DFT results

r2SCAN with HSE06 band edges predicts that TaIr/GaAs (001) (remark: this method failed its lab check) has an electron injection barrier of 0.48 eV and a hole injection barrier of 0.75 eV.